First-principles data

NaAgPtBr<sub>6</sub> (space group P-31c, trigonal) by r²SCAN+rVV10 => n(Ag 4d) per atom summed over filled states 9.9, normalized first moment of the occupied Ag 4d projected density of states about the VBM -2.39 eV, n(Pt 5d) per atom summed over filled states 8.3, normalized first moment of the occupied Pt 5d projected density of states about the VBM -3.51 eV, n(Br 4p) per atom summed over filled states 5.4, normalized first moment of the occupied Br 4p projected density of states about the VBM -2.01 eV
Ca<sub>3</sub>Co<sub>2</sub>Si<sub>4</sub>O<sub>14</sub> (space group C2/c, monoclinic) by r²SCAN+U => electron effective mass 4.70 m_e
Na2SrLaF8 (space group I-4m2) by r2SCAN meta-GGA => average Na Bader charge 0.92 e, average Sr Bader charge 1.72 e, average La Bader charge 2.36 e, average F Bader charge -0.74 e
LiGdCr2O8 (space group I-4m2) by r2SCAN meta-GGA => ab-plane hole mass 4.2 m_e, c-axis hole effective mass 9.4 m_e